Simulation summary

[DD-PBE0] amorphous gallium zinc oxide (Ga:Zn = 5:1 in atomic ratio) with interstitial oxygen, at a site where it relaxes in charge state 0 to a peroxide ion, with O–Ga bonds of 2.06 and 2.07 Å on one O and 1.93 and 2.06 Å on the other (remark: a learned potential made the glass; not checked against measurements, and a related check on crystals missed; one site in one model): E_CBM - E(0/2-) = 2.21 eV, E(0/2-) - E_VBM = 2.45 eV
[LAK on r2SCAN geometries] amorphous gallium-zinc oxide (1:1 Ga:Zn), O atom (bonded to 1 Ga and 3 Zn; 3.50 Å from the defect) at an O vacancy holding two H (charge +2; as one H on metal and a hydroxyl; the missing O was bonded to 2 Ga and 2 Zn; nearest metals Ga at 1.8 Å, Zn at 2.6 Å, Zn at 2.9 Å, Ga at 3.0 Å and Zn at 3.1 Å) (remark: such values missed their lab check; a learned potential made the glass): C_Q (e²qQ/h) of ¹⁷O = 1.98 MHz